Computed values

WC run on MgZn5O6 (P-3m1), -3% uniaxial strain along [11-20] finished: calculated band gap = 1.47 eV
PBE run on RePtS₄ (P2/m, no. 10), at 2 GPa finished: calculated band gap = 0.00 eV
PBE run on WZrGe₂Si₂ (Amm2, no. 38) finished: calculated band gap = 0.00 eV
HSE06@PBE run on SiGeN2F2 (Cmmm), at 1.5 GPa finished: calculated band gap = 2.77 eV
HSE06+D3(BJ) run on Ta₂LuLaS₈ (Cm, no. 8) finished: calculated band gap = 1.15 eV
PBE run on CdPd (P6̄m2, no. 187) finished: calculated band gap = 0.00 eV
HSE03 run on AlIn₇P₂As₆ (Pm, no. 6), at 6 GPa finished: calculated band gap = 1.05 eV
vdW-DF run on Hf₂LaKO₆ (P4/mmm, no. 123) finished: calculated band gap = 3.64 eV